Calculated properties

Ca2PI in R-3m was studied in r2SCAN+rVV10, where its calculated density equals 3.38 g/cm³, its E_hull (compound itself excluded from the hull) equals -67 meV/atom and its cohesive energy per atom equals 4.00 eV atom⁻¹.
Within PBE, Na4BO3Cl in P-6m2, hexagonal is found to have a calculated density of 2.16 g/cm³, an E_hull (compound itself excluded from the hull) of 136 meV/atom and a cohesive energy per atom of 4.17 eV atom⁻¹.
Within PBE, Mg2ScNbO6 in R3 is found to have a calculated density of 4.15 g/cm³, an E_hull (compound itself excluded from the hull) of 18 meV/atom and a cohesive energy per atom of 6.20 eV atom⁻¹.
Co4HfGe2 in P42/mnm, tetragonal was studied in PBE, where its calculated density equals 10.04 g/cm³, its E_hull (compound itself excluded from the hull) equals 72 meV/atom, its cohesive energy per atom equals 5.16 eV atom⁻¹ and its density of states at the Fermi level equals 0.89 per eV per atom.
Ru3Pa3Th4 in P63mc, hexagonal was studied in r²SCAN, where its calculated density equals 12.60 g/cm³, its E_hull (compound itself excluded from the hull) equals 37 meV/atom, its cohesive energy per atom equals 6.54 eV atom⁻¹ and its density of states at the Fermi level equals 1.32 per eV per atom.
Hg4PtCl2 in I4/mcm, tetragonal was studied in r2SCAN+D3, where its calculated density equals 11.50 g/cm³, its E_hull (compound itself excluded from the hull) equals 190 meV/atom and its density of states at the Fermi level equals 0.50 per eV per atom.
CoF2 in Pa-3 was studied in r2SCAN+U, where its calculated density equals 5.00 g/cm³ and its E_hull (compound itself excluded from the hull) equals 25 meV/atom. As measured, CoF2 (tetragonal, P42/mnm) has a density of 4.46 g/cm³.
Within PBE, La2Sb in I4/mmm, tetragonal is found to have a calculated density of 6.72 g/cm³, an E_hull (compound itself excluded from the hull) of -9 meV/atom, a cohesive energy per atom of 4.63 eV atom⁻¹ and a density of states at the Fermi level of 1.47 per eV per atom. As measured, it has a density of 6.87 g/cm³ (298 K, X-ray density).
Within r2SCAN+rVV10, SnCdAg2S4 in Pc, monoclinic is found to have a calculated density of 4.93 g/cm³, an E_hull (compound itself excluded from the hull) of 6 meV/atom and a cohesive energy per atom of 3.37 eV atom⁻¹. In the lab, SnCdAg2S4 (orthorhombic) shows a density of 4.9521 g/cm³ (X-ray density).
CuBeS2 in P-4m2 was studied in r2SCAN+rVV10, where its calculated density equals 3.63 g/cm³, its E_hull (compound itself excluded from the hull) equals 24 meV/atom, its cohesive energy per atom equals 4.28 eV atom⁻¹ and its density of states at the Fermi level equals 0.38 per eV per atom.
Within r²SCAN, NiPb3 in Cmce is found to have a calculated density of 11.52 g/cm³, an E_hull (compound itself excluded from the hull) of 78 meV/atom, a cohesive energy per atom of 3.20 eV atom⁻¹ and a density of states at the Fermi level of 0.52 per eV per atom.
KB2H7 in Iba2 was studied in r²SCAN, where its calculated density equals 1.05 g/cm³ and its cohesive energy per atom equals 3.23 eV atom⁻¹.
Ru2Na5P2 in I4/mmm, tetragonal was studied in r²SCAN, where its calculated density equals 2.84 g/cm³, its E_hull (compound itself excluded from the hull) equals 32 meV/atom, its cohesive energy per atom equals 3.18 eV atom⁻¹ and its density of states at the Fermi level equals 0.37 per eV per atom.
Within r²SCAN, PtPdNa in Imma, orthorhombic is found to have a calculated density of 10.19 g/cm³, an E_hull (compound itself excluded from the hull) of -2 meV/atom, a cohesive energy per atom of 3.93 eV atom⁻¹ and a density of states at the Fermi level of 0.42 per eV per atom.
Within r2SCAN+rVV10, AuHg3As2Cl in R-3m is found to have a calculated density of 9.08 g/cm³, an E_hull (compound itself excluded from the hull) of 92 meV/atom and a cohesive energy per atom of 2.07 eV atom⁻¹.
Within PBE, Al3FeZr2 in R-3m, rhombohedral is found to have a calculated density of 5.22 g/cm³, an E_hull (compound itself excluded from the hull) of 20 meV/atom, a cohesive energy per atom of 5.07 eV atom⁻¹ and a density of states at the Fermi level of 0.95 per eV per atom.